Compound  Space group  Functional  Remark  Result
TaTi2W3  P3m1, No. 156  rVV10  -  mean atomic volume 17 Å³ per atom
WMoSe6  P4mm  PET-OMAD-S (machine-learned potential)  without LO-TO splitting  ω_max(Γ) 359 cm⁻¹